Computed values

WSTe (space group P-3m1), 2D slab, 3 layers by GLLB-SC → theoretical band gap E_g 0.7 eV
Ga6As5Sb (space group R3), Ge substituting for Ga (site 3 of 4), 1 in 12 by PBEsol → substitution energy E_sub 1.2 eV
CoCuSn2 (space group P-3m1), neutral Cu-on-Co antisite, 36-atom cell, from the pure elements by r2SCAN → E_f -0.3 eV
beta-Si3N4, neutral vacant N site (site 2 of 2), 28-atom cell, N-rich by PBEsol → E_f 5.6 eV
Sn4S5Se2Te (space group Cm), neutral vacant S site (site 4 of 4), 24-atom cell by PBE+D3(BJ) → total spin moment per cell 0.001 Bohr magnetons, maximum spin magnetic moment on a single atom 0.000 Bohr magnetons
NaLiH2 (space group P4/mmm) by HSE06 → theoretical band gap E_g 4.7 eV
MgZnO2 (space group R-3m), neutral O vacancy, 28-atom cell, from the pure elements by PBE → E_f 4.9 eV
B11 ZrAg (space group P4/nmm), (100) surface, 8.6 Å film by MEAM (force field) → γ_surf 2.0 J/m2
alpha-Ti, (0001) surface, 13.8 Å film by PBEsol → work function 4.5 eV [experiment: work function = 4.45 eV (hcp, (0001) face)]
LiBeAs (space group P4/nmm), P-on-As substitution, 1 in 8 by r2SCAN (remark: doubtful: it includes the strain energy of another functional's geometry) → substitution energy E_sub -0.2 eV
MnPS3 (space group C2/m), 2D slab, 2 layers by r²SCAN+rVV10 (remark: not the ground state) → ⟨d_NN⟩ 2.147 angstrom, geometric thickness (center to center of the outermost atoms) 9.749 angstrom, avg. interlayer spacing 6.508 angstrom
ScAgSn (space group P31m), Al substituting for Sn (next to 6 Ag and 3 Sc), 1 in 9 by r2SCAN → density of states within about 0.4 eV of the Fermi energy 0.293 states/eV per atom